PtNiSi2 [Pmn21], +3% biaxial strain in the (010) plane; DFT (PBEsol); electronic DOS in a window of about ±0.2 eV centered on the Fermi energy 0.347 states/eV per atom; energy relative to the unstrained structure 18.66 meV per atom; avg. in-plane stress (+ = tension) 7.284 GPa
HfS₃ (hafnium trisulfide), freestanding sheet; r2SCAN meta-GGA; a 3.598 angstrom; b lattice parameter 5.133 angstrom; average nearest-neighbor distance 2.324 angstrom; vertical distance between the top and bottom atoms 5.853 angstrom; minimum first-shell coordination distance d_min of Hf 2.578 angstrom; maximum distance from Hf to its first-shell neighbors 2.721 angstrom